Calculated properties

orthorhombic Ag₂O₃ (space group Fdd2, No. 43), +2% (100) biaxial strain by r²SCAN → mean electron mass 0.86 electron masses